RPBE predicts that the fcc Cu Σ11[1$\bar{1}$0](554)/($\bar{1}$$\bar{1}$8) ATGB (remark: the same calculation in r2SCAN missed its lab check; may depend on the cell's size) has a γ$_{GB}$ of 0.546 J m-2.
optB88-vdW//r2SCAN+rVV10 predicts that the reaction aniline → C6H6N* + H* (by C-H scission) on Co(0001) with 1 ML of H in fcc hollow sites (lateral cell area: 0.84 nm²) (remark: r2SCAN+rVV10 missed its lab check on barriers) has a ΔE‡ (from the adsorbed state) of 2.53 eV and an E$_{TS}$ − E(separated reactants) of 1.75 eV.
r2SCAN-D4//ωB97X-D3(BJ) predicts that the gas-phase electron-impact dissociative ionization e + AlF(OH)$_2$ → AlF(OH)⁺ + OH + 2e (remark: not checked against measurements) has a 0 K thermochemical limit for the reaction of 13.34 eV.
r2SCAN+rVV10 on rev-vdW-DF2 geometries predicts that one Ti atom on a free-standing pristine NbS$_2$ monolayer with the trigonal prismatic 1H structure (remark: this method missed its lab check; noisy, as this method makes the sheet falsely magnetic) has a −ΔE$_{ads}$ at the most stable site, relative to the free atom of 6.16 eV and an energy at the penetration transition state, referenced to the free atom of -2.70 eV.
r2SCAN ΔSCF gives an O atom (of a hydroxyl; neighbours Zn at 2.00 Å (which has 4 O), In at 2.14 Å (5 O), In at 2.15 Å (5 O); H at 0.980 Å; 0.98 Å from the defect) at an O vacancy holding two H (charge +2; as one H on metal and a hydroxyl; the missing O was bonded to 1 In and 3 Zn; nearest metals Zn at 1.7 Å, Zn at 2.2 Å, Zn at 2.2 Å, In at 2.5 Å and Zn at 3.0 Å) in amorphous In-Ga-Zn-O (In:Ga:Zn = 2:1:3) (remark: a learned potential made the glass; without the cell's charged background, about 0.2 eV higher per unit of positive charge) an O 1s core-level binding energy shift relative to the O average in the defect-free film of 1.99 eV.
rev-vdW-DF2//r2SCAN+rVV10 predicts that the reaction Hf(HCOO)* + 3 F* → Hf vacancy + HfF3(HCOO)(g) at a top Hf atom (originally bonded to 6 F) on HfF$_4$(100) (lateral cell area of 1.52 nm²) (remark: not checked against measurements) has a desorption energy of the etching product of 3.26 eV.
RPBE//rev-vdW-DF2 predicts that the reaction CO* → C* + O* on Si-terminated TaSi2(10-12) (remark: not checked against measurements; the surface itself rearranges) has an energy change of the surface reaction, each species adsorbed on its own of -0.44 eV.
PBEsol + defect scattering theory predicts that a substitutional Cl dopant in Rh in Fm$\bar{3}$m (remark: another form has nearly the same energy) has a residual resistivity per atomic percent in the dilute limit of 4.22 μΩ cm per at.%.